Simulation summary

[BEEF-vdW] Sn2TaSSe5 [Cm], sheet, 2 layers: density of states within about 0.2 eV of the Fermi level = 0.194 states/eV per atom
[rev-vdW-DF2] Hf2CSe(11-20) surface [P6_3/mmc], 6.8 Å film: density of states within about 0.2 eV of the Fermi level = 0.648 states/eV per atom
[r2SCAN+SOC] ordered HfSb0.25As0.25P0.5(11-20) surface [P-6m2], 9.3 Å film: density of states within about 0.2 eV of the Fermi level = 0.372 states/eV per atom
[PBEsol] AlPt2CaGe(100) surface [P4/nmm], 8.2 Å film: density of states within about 0.2 eV of the Fermi level = 0.500 states/eV per atom
[LDA] CoTeS [P3m1], sheet, 4 layers: density of states within about 0.2 eV of the Fermi level = 0.582 states/eV per atom
[r2SCAN+rVV10] NiVLaP2 [I-4m2]: density of states within about 0.2 eV of the Fermi level = 0.327 states/eV per atom, spin polarisation near the Fermi level = 60.09 %, largest spin moment on one atom = 1.513 μB
[vdW-DF3-opt2] CuAg3(10-10) surface [R-3m], 8.1 Å film: density of states within about 0.2 eV of the Fermi level = 0.309 states/eV per atom
[MS-B86bl] InCo2Nb2 [P4/mbm]: density of states within about 0.2 eV of the Fermi level = 0.726 states/eV per atom